a-InGaZnO4, Ga atom (neighbours O at 1.83, 1.83 and 1.88 Å; H at 1.55 Å; nearest metal Zn at 2.90 Å; 1.55 Å from the defect) at an O vacancy holding one H (charge -1; as H on metal; the missing O was bonded to 1 In, 1 Ga and 2 Zn; nearest metals Ga at 2.0 Å, In at 2.1 Å, Zn at 2.3 Å, Zn at 2.4 Å and In at 3.6 Å)
functional: LAK on r2SCAN geometries
remark: such values missed their lab check; a learned potential made the glass; it may ionize in a larger cell; metals trap two of the electrons, and in HSE06 such forms are almost never as stable as charge +1
⁷¹Ga quadrupole coupling constant (C_Q): -26.7 MHz
asymmetry parameter of the nuclear quadrupole interaction: 0.08